[r2SCAN+rVV10] RaNa₄Br₆ in Cmcm, #63: average Bader volume of Na = 9.6 Å³, average Bader volume of Ra = 30.9 Å³, average Bader volume of Br = 41.5 Å³
[r2SCAN+rVV10] defect chalcopyrite zinc indium telluride: average Bader volume of Zn = 17.2 Å³, average Bader volume of In = 24.4 Å³, average Bader volume of Te = 42.0 Å³
[r2SCAN+rVV10] α-dibasic lead sulfate: average Bader volume of Pb = 23.1 Å³, average Bader volume of S = 3.6 Å³, average Bader volume of O = 14.6 Å³
[r2SCAN+U] V₂InO₆ in P1̄, #2: average Bader volume of In = 11.9 Å³, average Bader volume of V = 6.7 Å³, average Bader volume of O = 13.0 Å³
[DFT (r2SCAN)] thallium titanyl phosphate (TlTiO(PO₄)) in Pna2₁, #33: average Bader volume of Tl = 28.8 Å³, average Bader volume of Ti = 7.0 Å³, average Bader volume of P = 2.8 Å³, average Bader volume of O = 14.5 Å³
[DFT (r2SCAN)] CuZr₄ in I4/m, #87: average Bader volume of Zr = 21.0 Å³, average Bader volume of Cu = 20.2 Å³
[DFT (r2SCAN)] AuCu₄La₂Ge₃ in P4̄m2, #115: average Bader volume of La = 21.5 Å³, average Bader volume of Cu = 14.7 Å³, average Bader volume of Au = 22.2 Å³, average Bader volume of Ge = 20.1 Å³
[DFT (r2SCAN)] Zr2TaPd9 in P4/mmm: average Bader volume of Zr = 12.5 Å³, average Bader volume of Ta = 13.4 Å³, average Bader volume of Pd = 16.7 Å³
[r2SCAN+U] InCu₂AgF₈ in I4̄, #82: average Bader volume of Ag = 17.2 Å³, average Bader volume of Cu = 11.0 Å³, average Bader volume of In = 10.4 Å³, average Bader volume of F = 12.7 Å³
[DFT (r2SCAN)] CdZnS2 in I-42d: average Bader volume of Cd = 20.2 Å³, average Bader volume of Zn = 13.4 Å³, average Bader volume of S = 27.8 Å³
[DFT (r2SCAN)] In₂MgSc₂ in P4/mbm, #127: average Bader volume of Sc = 14.2 Å³, average Bader volume of Mg = 10.5 Å³, average Bader volume of In = 39.2 Å³
[r2SCAN+rVV10] TlFr₅Cl₆ in C2/m, #12: average Bader volume of Fr = 44.6 Å³, average Bader volume of Tl = 35.0 Å³, average Bader volume of Cl = 38.3 Å³
[DFT (r2SCAN)] Ta₃Sc₂C₄ in C2/m, #12: average Bader volume of Sc = 10.6 Å³, average Bader volume of Ta = 13.8 Å³, average Bader volume of C = 13.1 Å³
[DFT (r2SCAN)] Sc3TiFe8 in R3m: average Bader volume of Sc = 10.9 Å³, average Bader volume of Ti = 12.0 Å³, average Bader volume of Fe = 15.8 Å³
[r2SCAN+rVV10] FrICl₂ in R3̄m, #166: average Bader volume of Fr = 40.9 Å³, average Bader volume of I = 39.3 Å³, average Bader volume of Cl = 30.9 Å³
[DFT (r2SCAN)] Bi₂K₄O₅ in P1̄, #2: average Bader volume of K = 20.3 Å³, average Bader volume of Bi = 27.4 Å³, average Bader volume of O = 18.2 Å³